Calculated properties

intermediate IM2 in the attack of H3PO4 on Zr(OH)3-OZr(OH)3 (a molecular model of ZrO2) leading to Zr–O cleavage in water, 3 further explicit waters, etchant at 1 mol/L, a path on which the metal first binds the new group; at this point: with the bond whole and a new group other than water on the metal
functional: B3LYP-D4/C-PCM
length of the Zr–O bond to the leaving group: 2.190 Å

the transition state in the aqueous cleavage of the Zr-O bond of Zr(OH)3-OZr(OH)3 (a cluster model of ZrO2) by acid hydrolysis with H3O⁺, no further explicit waters, etchant at 1 mol/L, hydrolysis; at this point: Zr-O breaks
functional: B3LYP-D4/C-PCM
length of the Zr–O bond to the leaving group: 3.348 Å
imaginary frequency magnitude: 92 cm-1